Q: What does r2SCAN+rVV10 give for the SnF₄(001)/Ba₃Nb₂O₈(011̄2) interface?
A: The work per unit area to separate the interface into two free surfaces is 0.977 J/m^2, the shortest interfacial contact distance is 1.95 angstrom and the interface dipole is 2.08 eV.